Computed values

* beta-FeB [Pnma], -2% biaxial strain in the (001) plane: revPBE magnetic moment per atom 0.6 μB per atom; vs experiment: unstrained FeB (FeB type, Pnma): saturation moment per atom 0.56 μB (bulk magnetic measurements)
* NaZn$_2$Ge$_2$ [I4/mmm], [001] axis strained uniaxially by -1%: PBEsol (remark: without LO-TO splitting) highest optical phonon frequency at Γ 257 cm⁻¹
* rhombohedral double perovskite Ba$_2$BiTaO$_6$, biaxially strained by -1% in the (0001) plane: MACE-MPA-0 (machine-learned potential) volume 16 Å3/atom
* HfTa2S5Se [P3m1]: LDA mean density of states in a window of roughly ±0.2 eV centred on E$_F$ 0.440 states/eV per atom
* La$_3$AlO$_6$ [R32]: PBEsol (remark: doubtful) directional harmonic mean hole mass ⟨1/m$_h$*⟩⁻¹ 2.442 mₑ
* Pb$_3$SnTi$_2$O$_9$ [Cm], [010] axis strained uniaxially by -1%: r2SCAN+SOC directional harmonic mean hole mass ⟨1/m$_h$*⟩⁻¹ 0.634 mₑ, strain energy 0.301 meV/atom, uniaxial stress σ (positive in tension) -0.954 GPa
* Cs$_2$SrV$_4$O$_{12}$ [P4/mmm], at a pressure of 3 GPa: PBEsol (remark: without LO-TO splitting) highest optical phonon frequency at Γ 1016 cm⁻¹
* Na4PtPdF12 [R-3m]: PBEsol (remark: doubtful: it includes the strain energy of another functional's geometry) enthalpy of formation -2.0 eV atom⁻¹